Computed values

DFT (PBEsol) predicts that ordered NiGe0.5Si0.5 (space group Pmn2_1) (-0.75% [001] uniaxial strain) has a lattice parameter a of 3.409 Å, a b lattice parameter of 5.235 Å, a c of 5.572 Å, a mass per unit volume of 7.284 g/cc, a nearest-neighbor distance averaged over all atoms of 2.294 Å and a shortest Ni nearest-neighbour distance of 2.255 Å.